Calculated properties

## ordered NiGe₀.₅Si₀.₅ (space group Pmc2₁)
WC results
remark: doubtful: the k-mesh, or the interpolation on it, may be too coarse
density of states within about 0.2 eV of the Fermi level: 0.296 states/eV per atom

## Mn₂Rh₃Ge (space group P-3m1), external pressure of 3 GPa
DFT-r2SCAN results
net magnetic moment: 1.52 μB/atom